Simulation summary

Q: What does MACE-MPA-0 (machine-learned potential) give for MoFe₂ (P6₃/mmc) (+0.75% biaxial strain in the (11-20) plane)?
A: The strain-induced change in total energy is 1.668 meV/atom and the average in-plane stress (σxx + σyy)/2 (tensile > 0) is 2.851 GPa.